Calculated properties

compound	symmetry	theory	result
Ag2Cu2F5	Cm, No. 8	r²SCAN	minimum Cu–F interatomic distance 1.85 Å; minimum Ag–F interatomic distance 2.31 Å
CsKZnCl4	P21/m	r2SCAN+rVV10	minimum Zn–Cl interatomic distance 2.23 Å; minimum K–Cl interatomic distance 3.12 Å; minimum Cs–Cl interatomic distance 3.39 Å
Hf4NiGa	I422, No. 97	r²SCAN	minimum Ni–Ga interatomic distance 2.58 Å; minimum Hf–Ga interatomic distance 2.80 Å
FeTeBr7	P1, No. 1	r2SCAN+U+rVV10	minimum Fe–Br interatomic distance 2.30 Å; minimum Te–Br interatomic distance 2.50 Å
beta-Gd2B4O9	-	r²SCAN	minimum B–O interatomic distance 1.36 Å; minimum Gd–O interatomic distance 2.29 Å
Au2Zn5	C2/c, No. 15	r²SCAN	minimum Au–Zn interatomic distance 2.56 Å; Zn–Zn nearest-neighbor distance 2.69 Å
La3AuSi3	Imm2, No. 44	r²SCAN	minimum Au–Si interatomic distance 2.45 Å; Si–Si nearest-neighbor distance 2.49 Å; minimum La–Si interatomic distance 3.16 Å
ScIr4B	P6/mmm, No. 191	r²SCAN	minimum Ir–B interatomic distance 2.16 Å; Ir–Ir nearest-neighbor distance 2.64 Å; minimum Sc–B interatomic distance 3.05 Å; minimum Sc–Ir interatomic distance 3.05 Å
Cu2Au4ZnIn	R-3m, No. 166	r²SCAN	minimum Au–Zn interatomic distance 2.61 Å; minimum Cu–Au interatomic distance 2.69 Å; minimum Au–In interatomic distance 2.80 Å
CrUOSe2	C2/m	r²SCAN	minimum Cr–O interatomic distance 2.02 Å; minimum U–O interatomic distance 2.36 Å; minimum Cr–Se interatomic distance 2.54 Å
Ca2CeH8	Immm, No. 71	r²SCAN	H–H nearest-neighbor distance 2.14 Å; minimum Ce–H interatomic distance 2.24 Å; minimum Ca–H interatomic distance 2.27 Å
CsK2AlAs2	Ibam, No. 72	r2SCAN+rVV10	minimum Al–As interatomic distance 2.54 Å; minimum K–As interatomic distance 3.25 Å; Cs–Cs nearest-neighbor distance 3.40 Å